Calculated properties

Within the study of adsorption in HSE06 (starting from r²SCAN's structures), the (0001) facet of In2Pt9Ta [P-3m1] is found to have an adsorption energy of H by HSE06 of -0.79 eV, an adsorption energy of S by HSE06 of -1.27 eV and an adsorption energy of H less that of S by HSE06 of 0.48 eV.
Within HSE06, HfScLi2N3 [P2_1/c] is found to have a computed least direct gap of 2.50 eV and a computed band gap with spin-orbit coupling of 2.36 eV.
A neutral vacancy on the Co sublattice (VCo) in Al25Cu6Co21Ge2 [R-3m] (Co-rich limit) was studied in r2SCAN, where its formation energy equals 0.2 eV.
Within r2SCAN, Ir8Na7O24 [R3] is found to have a volume of 13 Å³/atom.
Within r²SCAN+rVV10, ZnCdTe2 [P-4m2] is found to have a net magnetic moment of 0.0 μB/atom.
Within r2SCAN, Zr15CuBi16O56 [P1] (remark: the magnetic order is undecided) is found to have a largest atomic moment of 0.53 μB and a magnetisation of 0.01 T.
Within r²SCAN+rVV10, Cd2RbCsCl6 [Pmn2_1] is found to have a net magnetic moment of 0.0 μB/atom.
Within r²SCAN+U, Ga3FeLa4O12 [R-3c] is found to have a volume of 12 Å³/atom.